First-principles data

PBEsol on rescaled RPBE geometries run on Co in Fm-3m, no. 225, N interstitial defect, ferromagnetic, p(N2) = 1 bar, assuming no compound formation (remark: the same calculation in RPBE missed its lab check on heats of solution; beyond the dilute limit, so only a formal value) finished: log₁₀ ceq (dissolved N atoms per host atom, T = 100 °C) = -0.6